DFT results

formula; case; method; remark; result
regular Si-O bond near the interface of SiO2 on Si0.75Ge0.25(001) strained to Si; 0.6 Å into the Si0.75Ge0.25 from interface 1, total charge 0, reaction: Si-O + H2 → Si-H + H-O; HISS; "one path at one site in one model; not checked against measurements"; reverse barrier 0.80 eV
vacant O site near the boundary between Al₂SiO₅ and GaN(0001); 0.8 Å into the amorphous Al2SiO5 from interface 1, the Ga face, (0001), of GaN against Al2SiO5, total charge +1, reaction: H in the O vacancy → the vacancy + H on a nearby anion; HISS; "one path at one site in one model; the products have a lower arrangement; not checked against measurements"; "reverse barrier 1.35 eV; reaction energy (final less initial state) 1.61 eV"
Si(111), with one F on each top Si atom; "etch step (*Si)2SiF2 + HF(g) → (*Si)SiF3 + *SiH (HF breaking the Si-Si back bond; once the site has reacted with 1 F2), 1.15 nm² cell"; HSE06-D3(BJ)//r2SCAN+rVV10; "r2SCAN+rVV10 missed its lab check on barriers; an adsorbed atom starts beneath the surface; other bonds change too"; reverse barrier 2.21 eV
missing O atom near the interface of amorphous Al₂O₃ with amorphous InGaZnO₄; 0.4 Å into the amorphous Al2O3 from interface 2, total charge 0, reaction: the O vacancy + H2 → 2 H on its cations; r2SCAN+rVV10; "one path at one site in one model; the H2 is bound to the site; not checked against measurements"; reverse barrier 0.99 eV
missing O atom near the interface of amorphous Al₂O₃ with amorphous InGa₃Zn₂O₈; 2.6 Å into the amorphous InGa3Zn2O8 from interface 1, total charge +1, reaction: H in the O vacancy → the vacancy + H on a nearby anion; HSE06; "one path at one site in one model; the products have a lower arrangement; not checked against measurements"; "reverse barrier 0.92 eV; reaction energy (final less initial state) 0.01 eV"
4H-SiC(0001):H (1 H per top Si); "etch step (*C)2SiF2 + HF(g) + H2O(g) → (*C)SiF3 + *CH + H2O(g) (HF breaking the Si-C back bond, with H2O as the proton's relay; once the site has reacted with 1 HF), 0.98 nm² slab model"; rev-vdW-DF2//r2SCAN+rVV10; "r2SCAN+rVV10 missed its lab check on barriers; on the hexagonally stacked one of this polytype's two terraces; other bonds change too"; reverse barrier (from the adsorbed products) 2.52 eV
C3≡Si• dangling bond near the SiO₂/4H-SiC(11̄00) interface; 0.3 Å into the 4H-SiC from interface 2, total charge 0, reaction: Si• + H2 → Si-H + H; r²SCAN; "one path at one site in one model; the end was held apart, and is no minimum; a doubtful saddle; no saddle lies above both ends; the same calculation in HSE06 missed its lab check"; reverse barrier 0.00 eV
a regular Si-Si bond near the interface of SiO2 on Si0.5Ge0.5(001) strained to Si; 1.6 Å into the Si0.5Ge0.5 from interface 1, total charge +1, reaction: Si-H-Si → Si-Si + H on a nearby anion; HISS; "one path at one site in one model; the products have a lower arrangement; not checked against measurements"; "reverse barrier 1.13 eV; reaction energy (final less initial state) 0.64 eV"
amorphous SiO₂ (4.1 F nm⁻²); etch step (*O)2SiF2 + F(g) → (*O)SiF3 + *O• (F• breaking the Si-O back bond, from the Si side), four-coordinate silicon site, initial bond distances 1.56 and 1.58 Å to fluorine, 1.60 and 1.61 Å to oxygen, 1.45 nm² cell; rev-vdW-DF2//r2SCAN+rVV10; "r2SCAN+rVV10 missed its lab check on barriers; one patch of a glass that a learned potential made; one site of one small amorphous model; semilocal DFT tends to lower or remove radicals' barriers; the saddle covers only a later part of the step; the saddle covers only part of the step; the surface is metastable, as it has a lower form"; reverse barrier 0.30 eV
clean Si(001)-(2×1); "reaction BH3(g) → BH2* + H* (dissociative adsorption; BH2 goes to the Ge atom and H to the Si atom) at the two atoms of one dimer (bare Si and bare Ge), lateral cell area of 2.36 nm²"; RPBE//r2SCAN+rVV10; "r2SCAN+rVV10 missed its lab check on barriers; other bonds change too"; reverse barrier 0.17 eV
N(Ga)2(Al) dangling-bond defect near the interfaces of SiO₂ with the polar faces of Al₀.₂₅Ga₀.₇₅N; 0.8 Å into the Al0.25Ga0.75N from interface 2, the N face, (000-1), of Al0.25Ga0.75N against SiO2, total charge 0, reaction: N• + H2 → N-H + H; r2SCAN+rVV10; "one path at one site in one model; not checked against measurements"; reverse barrier 0.69 eV
β-Si3N4(0001) with 6.0 NH2 and 6.0 NH per nm²; reaction N-H* + Si(nPr)Cl3 → N-Si(nPr)Cl2* + HCl (first ligand exchange), 1.50 nm² cell; rev-vdW-DF2//r2SCAN+rVV10; "r2SCAN+rVV10 missed its lab check on barriers; other bonds change too"; "reverse barrier (from the adsorbed products) 1.16 eV; overall barrier (largest rise from any state to a later one, desorption included) 0.98 eV"
bare (1̄11) surface of monoclinic HfO₂; "etch step *HfCl + HCl(g) → *HfCl-Cl + H (on 1 O) (HCl splitting its H-Cl bond; once the site has reacted with 1 HCl), A = 1.31 nm² per surface cell"; RPBE//r2SCAN+rVV10; "not checked against measurements; a higher saddle may lie on the way; a lower path may exist; other bonds change too; the product isn't quite the equation's; the saddle covers only a later part of the step; the saddle covers only part of the step"; reverse barrier 0.45 eV
a Si dangling bond (backed by three Si) near the interface of HfO2/SiO2 on Si(001); 0.6 Å into the Si from interface 4, the lower (001) face of Si against SiO2, total charge 0, reaction: Si• + H2 → Si-H + H; r²SCAN; "one path at one site in one model; the released atom ends up bonded, not free; an end point may not be fully relaxed; more than one step, with one saddle converged; the path dips below its end; the same calculation in HSE06 missed its lab check"; reverse barrier 0.68 eV
hydroxylated tetragonal SrTiO3(001), SrO-ended, with 3.3 OH that bridge two Sr and 3.3 lattice OH per nm²; etch step *Sr + *OH + HF(g) + NH3(g) → *Sr-F + H2O(g) + NH3(g) (HF turning OH into H2O, with NH3 as the proton's relay, with its F going to Sr), A = 1.21 nm² per surface cell; HSE06-D3(BJ)//r2SCAN+rVV10; "not checked against measurements; a barrierless path may exist; a higher saddle may lie on the way; the saddle covers only a later part of the step; the saddle covers only part of the step; the saddle may be that of another motion; the surface is metastable, as it has a lower form"; reverse barrier (from the adsorbed products) 0.43 eV
near-interface regular oxygen atom, a-HfO₂ on a-InGaZn₄O₇; 5.4 Å into the amorphous HfO2 from interface 1, total charge +1, reaction: O-H → H on another O, sought towards the channel's middle; HSE06; "one path at one site in one model; not checked against measurements"; reverse barrier 0.74 eV
regular O atom near the a-SiO₂/a-InGaZnO₄ interface (model 2); 2.1 Å into the amorphous InGaZnO4 from interface 2, total charge +1, reaction: O-H → H on another O, sought towards the channel's middle; HISS; "one path at one site in one model; an end point may not be fully relaxed; not checked against measurements"; reverse barrier 1.97 eV
an N vacancy near the interface of Si3N4 on the polar faces of GaN; 6.0 Å into the GaN from interface 2, the N face, (000-1), of GaN against Si3N4, total charge +2, reaction: H in the N vacancy → the vacancy + H on a nearby anion; r²SCAN; "one path at one site in one model; the products have a lower arrangement; not checked against measurements"; "reverse barrier 0.79 eV; reaction energy (final less initial state) 1.41 eV"
N3≡Ga• dangling bond near the SiO₂/GaN polar-face interfaces; 0.7 Å into the GaN from interface 1, the Ga face, (0001), of GaN against SiO2, total charge 0, reaction: Ga-H → bare Ga + H on a nearby anion; RPBE; "one path at one site in one model; the end is hardly a minimum; not checked against measurements"; "reverse barrier 0.03 eV; reaction energy (final less initial state) 1.42 eV"
clean Si(001)-2×1; "reaction BH3(g) → BH2* + H* (dissociative adsorption; BH2 goes to the As atom and H to the Si atom) at the two atoms of one dimer (bare Si and bare As), 2.36 nm² cell"; r2SCAN+rVV10; "this method missed its lab check on barriers; a barrierless path may exist; a higher saddle may lie on the way; other bonds change too; the saddle may be that of another motion"; reverse barrier 0.72 eV
Si2=N• dangling bond near the Si₃N₄/polar Al₀.₂₅Ga₀.₇₅N interfaces; 2.4 Å into the amorphous Si3N4 from interface 2, the N face, (000-1), of Al0.25Ga0.75N against Si3N4, total charge 0, reaction: N• + H2 → N-H + H; r²SCAN; "one path at one site in one model; an end point may not be fully relaxed; the end differs between HSE06 and r2SCAN; not checked against measurements"; "reverse barrier 0.83 eV; reaction energy (final less initial state) 0.09 eV"
a Si dangling bond (backed by two O and one Si) near the interface of SiO2 on Si(001) (model 2); 0.9 Å into the amorphous SiO2 from interface 1, total charge 0, reaction: Si-H + HF → Si-F + H2; HSE06; "one path at one site in one model; not checked against measurements"; reverse barrier 2.66 eV
a regular Al-Sn bond near the interface of amorphous Al2O3 on SnO(001); 0.7 Å into the SnO from interface 1, total charge 0, reaction: Al-Sn + H2 → Al-H + H-Sn; RPBE; "one path at one site in one model; not checked against measurements"; reverse barrier 0.07 eV
Si₄O₅N₂ layer on Si(001); Si dangling bond (backed by three Si, a centre of the Pb family) near the interface, 0.9 Å into the Si from interface 1, total charge 0, reaction: Si-H + HF → Si-F + H2; r2SCAN+rVV10; "one path at one site in one model; not checked against measurements"; reverse barrier 1.94 eV